Simulation summary

| formula | symmetry | method | harmonic average of the effective mass of holes over crystal directions [m0] | Voigt–Reuss–Hill shear modulus [GPa] | isotropic Young's modulus in the Voigt–Reuss–Hill (VRH) scheme [GPa] | elastic constant C$_{11}$ [GPa] | elastic constant C$_{12}$ [GPa] |
|---|---|---|---|---|---|---|---|
| SrSnHf2O6 | R3 | DFT (PBEsol) | 1.321 | 35.86 | 93.74 | 195.4 | 101.7 |